CaV2O5 (Cmcm) was studied in r²SCAN+D3(BJ), where its energy of formation equals -2.84 eV/atom. A (10-10) slab of Pt3Pd2Cu (P-3m1) (9.4 Å film) was studied in LDA, where its work function equals 5.58 eV. Within PBEsol, Ni3Fe2Pt (P1) is found to have a net moment of 1.28 μB/atom. Within r²SCAN, BaNi2Ga2 (I4/mmm) is found to have a lattice constant a of 4.169 Å, a lattice constant c of 11.20 Å, a density of 6.725 g/cm³, a mean distance to the nearest neighbour of 2.612 Å and a shortest distance between two atoms of 2.433 Å.